CuMnPO4 (Cmcm) by r2SCAN meta-GGA -> maximum atom-resolved spin moment 4.580 μB
CuCdSn₂O₆ (R3) by MACE-MPA-0 (machine-learned potential) -> wavenumber of the lowest-lying optical phonon at the Brillouin zone centre (negative if imaginary) 100.9 cm⁻¹
ordered Cd₀.₅Zn₀.₅S₀.₅Se₀.₅ (Pmm2) by GGA-PBE -> a-axis length 4.073 Å, b-axis length 4.123 Å, c-axis lattice parameter 5.880 Å, calculated density 4.857 g cm⁻³, mean nearest-neighbor separation 2.463 Å
ordered Mg₀.₅Zn₀.₅O (Pm), under biaxial strain of -1% in the (010) plane by GGA-PBEsol -> a-axis length 5.577 Å, b-axis length 3.304 Å, c-axis lattice parameter 10.20 Å, calculated density 4.299 g cm⁻³, mean nearest-neighbor separation 1.964 Å, minimum distance from Zn to its nearest neighbors 1.963 Å
ordered Hf₀.₇₅Zr₀.₂₅O₂ (P4̄2m), under biaxial strain of -0.5% in the (001) plane by GGA-PBEsol -> electron band mass 0.86 m0
PdNb₂S₆ (C2/m) by rev-vdW-DF2 -> volume 19.1 Å3/atom
BaCaSb4 (Pm), +0.8% biaxial strain in the (001) plane by GGA-PBE -> elastic strain energy 0.705 meV atom⁻¹, avg. in-plane stress (+ = tension) 0.429 GPa
SrZrCo₄Ge₄ (C2/m) by SevenNet-l3i5 (machine-learned potential) -> shear modulus (VRH average) 43.24 GPa, Hill-averaged Young's modulus 116.0 GPa
InLiP₂O₆ (C2) by PBE+D3(BJ) -> electron band mass 0.67 m0
InGa2AlO6 (R3), +1.2% biaxial strain in the (0001) plane by GGA-PBEsol (remark: without LO-TO splitting) -> highest-frequency Γ mode without LO–TO splitting 647 cm⁻¹
Cs₂MnP₂O₇ (Cc) by PBE+U -> magnetic moment 0.00 μB per atom
MgSiO₃ (R32), +1.2% [11̄00] uniaxial strain by HSE06@PBE -> theoretical electronic band gap 6.69 eV; vs lab value: unstrained MgSiO3 (enstatite, Pbca): band gap = 8.8 eV (300 K, normal-incidence specular reflectance)